{"compound": "amorphous InGaZnO4 of low density (5.24 g/cm³)", "system": "O atom (bonded to 3 In and 1 Ga; to 3 In without the defect; 3.58 Å from the defect) at an O vacancy (charge 0; the missing O was bonded to 2 In and 1 Zn; nearest metals In at 1.6 Å, In at 1.7 Å, Zn at 2.2 Å, Ga at 3.2 Å and Zn at 3.3 Å)", "method": "HSE06 on r2SCAN geometries", "remark": "such values missed their lab check; a learned potential made the glass", "oxygen-17 quadrupolar coupling C_Q [MHz]": 2.06}